First-principles data

Task: estimate the PBEsol ΔSCF on r2SCAN+rVV10 geometries result for a surface Hf atom (bonded to 5 O and N, and to O of the adsorbate; 1.2 Å below the adsorbate-free surface's top heavy atom) beside intact adsorbed acetylacetone (enol) on aminated monoclinic HfO₂(001) (bridging NH₂: 3.8 nm⁻², bridging OH: 3.8 nm⁻²) (coverage 0.95 per nm²) (remark: its lab check passed, but had no case like this; the surface is metastable, as it has a lower form; at best metastable, as a reacted form is lower; less sure for a transition metal in a compound).
Answer: core-level Hf 4f7/2 binding-energy shift (relative to the substrate's own line) -0.03 eV